Simulation summary

r2SCAN meta-GGA run on IrNbGe (space group Pnma), (210) face, Ge-terminated, with Nb beneath finished: electron work function = 4.64 eV
r2SCAN meta-GGA run on CrMnCuO4 (space group Imma), (110) face, MnCrO2-terminated, with 2 O beneath and, on the other side, Cu-terminated, with 2 O beneath finished: surface energy γ̄ (mean of top and bottom surfaces) = 1.20 J m⁻², average tensile surface stress (τ_11 + τ_22)/2 = -0.8 N/m
r2SCAN meta-GGA run on Cu3BaO4 (space group Cmmm), (111) face, O-terminated, with Cu beneath finished: surface energy γ = 0.70 J m⁻²
r2SCAN+rVV10 run on SnCdAg2Se3S (space group Cm), (11-2) face, Ag-terminated, with S beneath and, on the other side, Se-terminated, with Sn, Se and Ag beneath finished: surface energy γ̄ (mean of top and bottom surfaces) = 0.48 J m⁻², average tensile surface stress (τ_11 + τ_22)/2 = 0.4 N/m
r2SCAN meta-GGA run on Ta0.5Ni0.5B (space group Cmcm), random-alloy phase finished: volume per atom = 9.9 Å3/atom
r2SCAN+rVV10 with HSE06 band edges run on ZnSiSb2 (space group I-42d), Fe on Zn's site, in the growth that favours it most finished: formation energy at the VBM for charge state +1 = 2.23 eV, formation energy at the VBM for charge state 0 = 2.08 eV, formation energy at the VBM for charge state -1 = 2.54 eV, formation energy at the VBM for charge state -2 = 4.05 eV
r2SCAN+rVV10 with HSE06 band edges run on delta-germanium(IV) sulfide, Al substitutional on Ge (AlGe), at the chemical potential limit most favorable to the defect (remark: further charges may be stable) finished: formation energy at the VBM for charge state +1 = 1.35 eV, formation energy at the VBM for charge state 0 = 1.07 eV, formation energy at the VBM for charge state -1 = 2.08 eV
r2SCAN with HSE06 band edges run on ordered Ga1.5Al0.5O3 (space group R-3), O interstitial (O_{i}), at the chemical potential limit most favorable to the defect finished: formation energy at the VBM for charge state +2 = 2.23 eV, formation energy at the VBM for charge state +1 = 2.98 eV, formation energy at the VBM for charge state 0 = 4.38 eV, formation energy at the VBM for charge state -1 = 8.18 eV, formation energy at the VBM for charge state -2 = 11.34 eV
r2SCAN+rVV10 with HSE06 band edges run on Mg3Se2S (space group Cc), N on Se's site, site 4a at 0.38 0.25 0.63 finished: number of unpaired spins in charge state 0 = 1, number of unpaired spins in charge state -1 = 0.00
HSE06 hybrid DFT run on SiSeS (space group C2/m), F on Se's site finished: (+1/0) level relative to the valence band maximum = 1.67 eV, donor ionization energy (+1/0) = 1.48 eV, acceptor ionization energy (0/−1) = 2.43 eV, (0/−1) level's depth below the conduction band minimum = 0.71 eV
r2SCAN with HSE06 band edges run on Zn4P6ON12 (space group I-43m), Al substitutional on Zn (AlZn) finished: number of unpaired spins in charge state +1 = 0.00, number of unpaired spins in charge state 0 = 1, number of unpaired spins in charge state -1 = 0.00
r2SCAN meta-GGA run on Cs2Al2As2O7 (space group Imm2), (010) surface, ending in Cs2O over AlO and, on the other side, ending in AlO over As finished: surface energy γ̄ (mean of top and bottom surfaces) = 0.83 J m⁻², filled surface-state position with respect to the VB maximum = 0.55 eV, average tensile surface stress (τ_11 + τ_22)/2 = -0.1 N/m
r2SCAN meta-GGA run on SnRuSc (space group I4/mmm), (103) face, Sc-terminated, with Ru beneath and, on the other side, Sn-terminated, with Ru beneath finished: surface energy γ̄ (mean of top and bottom surfaces) = 1.63 J m⁻², average tensile surface stress (τ_11 + τ_22)/2 = 0.6 N/m
r2SCAN meta-GGA run on V3Ba2O9 (space group P2_1), (001) face, O-terminated, with BaO beneath finished: calculated surface band gap = 1.06 eV
r2SCAN meta-GGA run on warwickite-type MgGaO4B, (102) face, MgGa-terminated, with MgGaO8 beneath, from the bulk band edges finished: electron affinity = 2.95 eV
r2SCAN with HSE06 band edges run on SnBeAsP (space group I2_12_12_1), Li substitutional on Be (LiBe), at the chemical potential limit most favorable to the defect finished: formation energy at the VBM for charge state 0 = 1.39 eV, formation energy at the VBM for charge state -1 = 1.42 eV
HSE06 hybrid DFT run on SrAl12O19 (space group P63/mmc), (10-13) surface, ending in half a plane of O over SrAl, O, Al, 2 O, 2 Al (out of 3 Al) and Al2O2, from the bulk band edges finished: VBM depth below vacuum = 6.75 eV
r2SCAN with HSE06 band edges run on BaGe2O5 (space group Cmce), As on Ge's site, site 8f at 0 0.17 0.82, in the growth that favours it most finished: formation energy at the VBM for charge state +1 = -1.49 eV, formation energy at the VBM for charge state -1 = 4.83 eV
r2SCAN meta-GGA run on ordered In0.25Ga0.75N (space group Cm), Ga/In site exchange, charge: 0 finished: antisite pair formation energy (nearby sites) = -0.51 eV
HSE06 hybrid DFT run on Al2Sr2O5 (space group Ima2), N substitutional on O (NO), Wyckoff 8c, x = 0.14, y = 0.05, z = 0.49 finished: (+1/0) level relative to the valence band maximum = 0.62 eV, donor ionization energy (+1/0) = 3.95 eV, acceptor ionization energy (0/−1) = 1.88 eV, (0/−1) level's depth below the conduction band minimum = 2.69 eV
r2SCAN+rVV10 with HSE06 band edges run on ordered Mg0.2Cd0.8S (space group I-4), missing Cd atom (VCd) (remark: further charges may be stable) finished: luminescence band width at 300 K for capture of an electron by the defect with charge -1 = 0.42 eV
r2SCAN meta-GGA run on ThCrS3 (space group Pnma), (001) face, terminated by 2 S, with S beneath, from the bulk band edges finished: VBM depth below vacuum = 4.34 eV
r2SCAN with HSE06 band edges run on ordered In0.25Al0.75As (space group P-43m), As interstitial (As_{i}) (remark: further charges may be stable) finished: free-to-bound emission linewidth at 300 K (hole capture in charge state -1) = 0.26 eV
r2SCAN meta-GGA run on strontium copper tellurate (space group I4/m), (100) face, terminated by 2 O, with Sr2CuTeO2 beneath finished: filled surface-state position with respect to the VB maximum = 0.40 eV, depth of empty surface states below the conduction band minimum = 0.14 eV, azimuthally averaged tensile surface stress = 0.8 N/m